First-principles data

| crystal | system | functional | remark | Si IAO charge (ground state) [e] |
|---|---|---|---|---|
| orthorhombic Hf0.5Zr0.5O2(100) film on an amorphous SiO2 substrate | Si atom (bonded to 4 O at 1.58 to 1.78 Å; 2.6 Å from the defect's centre; 4.9 Å into the amorphous SiO2 from the interface) at an O vacancy (charge +2; 3.0 Å into the amorphous SiO2 from the interface) in a stack | hybrid DFT (HSE06) | one small model of the interface; the alloy is an ordered stand-in | 1.85 |
| SiO2 on Si(110) | Si atom (bonded to 3 Si at 2.33 to 2.36 Å; 2.2 Å from the defect's centre; 2.9 Å into the Si from the interface) at a Si vacancy (charge -1; spin moment 1 μB; 2.9 Å into the Si from the interface) in a stack | hybrid DFT (HSE06) | one small model of the interface | -0.22 |
| amorphous Al2O3 on amorphous SiO2 | Si atom (bonded to 4 O at 1.59 to 1.64 Å; bonded to the added O; 1.8 Å into the amorphous SiO2 from the interface) at interstitial O (charge 0; 0.4 Å into the amorphous SiO2 from the interface) in a stack | hybrid DFT (HSE06) | one small model of the interface; includes a wider rearrangement of the stack; atoms move off their sites; a lower structure may be missing | 1.82 |
| HfO2/SiO2 on Si0.75Ge0.25(001) strained to Si | Si atom (bonded to 1 O at 1.67 Å, 1 C at 1.86 Å, 1 Si at 2.32 Å and 1 Ge at 2.33 Å; bonded to the added C; 0.7 Å into the Si0.75Ge0.25 from the Si0.75Ge0.25/SiO2 interface at the channel's upper face) at a Si dangling bond (backed by one Ge, one O and one Si) with added CH3 (charge 0; 0.2 Å into the amorphous SiO2 from the Si0.75Ge0.25/SiO2 interface at the channel's upper face) in a stack | hybrid DFT (HSE06) | one small model of the interface; the alloy is an ordered stand-in | 0.87 |
| (001) silicon with Hf0.5Zr0.5O2 over an interlayer of SiO2 | Si atom (bonded to 3 O at 1.66 to 1.69 Å and 1 Zr at 3.09 Å; 1.4 Å from the defect's centre; 0.2 Å into the amorphous SiO2 from the SiO2/Hf0.5Zr0.5O2 interface nearest the channel's lower face) at an O vacancy (charge 0; 0.9 Å into the amorphous Hf0.5Zr0.5O2 from the SiO2/Hf0.5Zr0.5O2 interface nearest the channel's lower face) in a stack | hybrid DFT (HSE06) | one small model of the interface | 1.07 |
| SiO2/Si3N4 stack | Si atom (bonded to 3 N at 1.76 to 1.78 Å; 1.8 Å from the defect's centre; 6.5 Å into the amorphous Si3N4 from the interface) at an N vacancy (charge -3; 6.2 Å into the amorphous Si3N4 from the interface) in a stack | hybrid DFT (HSE06) | one small model of the interface; not converged with the cell's size | 0.86 |
| Si4O5N2/Si(001) | Si atom (bonded to 2 O at 1.63 Å and 2 N at 1.71 to 1.78 Å; bonded to the added O; 4.1 Å into the amorphous Si4O5N2 from the interface) at a Si dangling bond (backed by two N and one O) with added OH (charge 0; 4.2 Å into the amorphous Si4O5N2 from the interface) in a stack | hybrid DFT (HSE06) | one small model of the interface | 1.67 |
| Si2N2O on Si(001) | Si atom (bonded to 1 H at 1.48 Å, 2 N at 1.64 to 1.71 Å and 1 O at 1.77 Å; 2.3 Å from the defect's centre; 3.7 Å into the amorphous Si2N2O from the interface) at an N vacancy (charge +1; 2.7 Å into the amorphous Si2N2O from the interface) in a stack | hybrid DFT (HSE06) | one small model of the interface; atoms move off their sites | 1.37 |